Calculated properties

At the r2SCAN+rVV10 level, Cl₈RbSc₈ (space group No. 166) shows a formation energy of -1.72 eV/atom.
According to DFT (r2SCAN), HoPt (space group No. 62) has a formation energy of -1.43 eV/atom. In the lab, it shows a formation enthalpy of -243.5 kJ/mol (298 K, high temperature calorimetry).
According to r2SCAN+rVV10, InN₁₂Si₆Ta₃ (space group No. 189) has a formation energy of -1.16 eV/atom.
According to r2SCAN+rVV10, X1-lutetium oxyorthosilicate has a formation energy of -3.66 eV/atom.
At the DFT (r2SCAN) level, BaLaO₈Y₄ (space group No. 31) shows a formation energy of -3.57 eV/atom.
At the rev-vdW-DF2 level, Br₇Cl₂₄I₁₂NaSb₄ (space group No. 1) shows a formation energy of -0.51 eV/atom.
At the DFT (r2SCAN) level, B₈CoFe (space group No. 115) shows a formation energy of 0.16 eV/atom.
At the r2SCAN+rVV10 level, AuBaC₄ (space group No. 51) (no spin) shows a formation energy of -0.29 eV/atom.
According to DFT (r2SCAN), boron trioxide (space group No. 60) has a formation energy of -2.52 eV/atom. Experimentally, B2O3 (phase not stated) has a formation enthalpy of -1263.6 kJ/mol (298 K).
According to r2SCAN+rVV10, BiKNaS₂ (space group No. 2) has a formation energy of -0.93 eV/atom.
According to DFT (r2SCAN), Ge₁₂Mo₁₁Si₁₂Tc (space group No. 38) has a formation energy of -0.25 eV/atom.
At the DFT (r2SCAN) level, HfGa (space group Cmcm) shows a formation energy of -0.61 eV/atom.
According to DFT (r2SCAN), Ge₃Zr₅ (space group No. 140) has a formation energy of -0.81 eV/atom.
According to r2SCAN+U, HgMnO₁₂Te₃ (space group No. 3) has a formation energy of -1.11 eV/atom.
According to DFT (r2SCAN), ordered MgW₀.₅Mo₀.₅N₂ (space group No. 6) has a formation energy of -0.85 eV/atom.
According to DFT (r2SCAN), IrPt6CuSi4 (space group P-42m) has a formation energy of -0.68 eV/atom.
At the r2SCAN+rVV10 level, Ba3NiP2 (space group Pnma) shows a formation energy of -0.95 eV/atom.
At the HSEsol level, Ag₄Ge₇Na₂₀RuSe₂₈ (space group No. 1) shows a formation energy of -0.81 eV/atom.
At the optB86b-vdW level, ordered Sn₀.₅Ge₀.₅Se₀.₅S₀.₅ (space group No. 26) shows a formation energy of -0.37 eV/atom.
At the DFT (r2SCAN) level, Li4MgZr3N6 (space group R-3m) shows a formation energy of -1.39 eV/atom.
According to DFT (r2SCAN), CsMgO₄SnTl (space group No. 146) has a formation energy of -1.80 eV/atom.
At the DFT (r2SCAN) level, Nd₃O₁₆Pa₄Pm (space group No. 115) shows a formation energy of -3.94 eV/atom.
According to r2SCAN+rVV10, AlAsSe (space group Pm) has a formation energy of -0.61 eV/atom.
At the DFT (r2SCAN) level, Al₂GaO₁₀Sc₃Zn (space group No. 8) shows a formation energy of -3.17 eV/atom.